Simulation summary

tetragonal InCuFe2S4 (space group I-42m, No. 121), +1.5% (001) biaxial strain, out-of-plane dimension fixed
functional: PBEsol
net magnetization: 0.0 Bohr magnetons per atom

orthorhombic WCo6Al5 (space group Cmmm, No. 65), ferromagnetic order
functional: v2-sregTM
net magnetization: 0.3 Bohr magnetons per atom